Simulation summary

[DFT (PBEsol)] Ir3Co2 (R-3m), (10-11) surface, 9.2 Å film: surface formation energy = 3.1 J/m2
[HSE06 hybrid DFT] ordered Mg0.8Zn0.2In(100) slab (No. 2), 10.1 Å film (remark: doubtful: it includes the strain energy of another functional's geometry): surface formation energy = 0.6 J/m2